First-principles data

Calculations on Ag2ZrF6 [P2_1/c] with r2SCAN+SOC yield a valence-band spin splitting of 0.00 meV, a spin-splitting parameter α of the valence band of 0.00 eV Å, a spin-orbit-induced spin splitting in the conduction band of 0.00 meV and a spin-splitting coefficient α for conduction electrons of 0.00 eV Å.
Calculations on La6Co3Bi [P2_1/m] with r2SCAN yield an average volume per atom of 29 Å³/atom.
With r2SCAN, we obtain for MgIrB4 [Pbam] an average QTAIM charge of Mg of 1.73 e, an average QTAIM charge of Ir of -0.41 e and an average QTAIM charge of B of -0.33 e.
Calculations on NpSnBr6 [C2/m] with HSE06 yield a calculated VBM–CBM gap of 1.9 eV.